Calculated properties

copper (Fm-3m), adsorbed N* on the (111) facet, unreconstructed vicinal (332), close-packed B-type steps (triangular microfacet), terrace width 11.7 Å, one N per 7.6 Å of step length, N in an fcc site at the step, bound to 2 step-edge and 1 terrace Cu by PBEsol (remark: converged only to about 0.04 eV) => change in the work function from the clean surface's 0.40 eV